When NiAuBi2 [P-3m1, trigonal] is calculated with DFT-r2SCAN, the theoretical band gap including spin-orbit coupling is 0.00 eV.
We ran r2SCAN+rVV10 on K3Ag3P2 [R-3m, rhombohedral] and found that its m*_DOS (electrons) is 0.44 mₑ, its effective density of states in the conduction band at 300 K is 7.4e+18 per cm³, its energy difference between the first and second conduction bands is 0.84 eV, its hole mass is 0.86 mₑ, its DOS effective mass m*_DOS (holes) is 1.4 mₑ and its effective density of states in the valence band at 300 K is 4.4e+19 per cm³.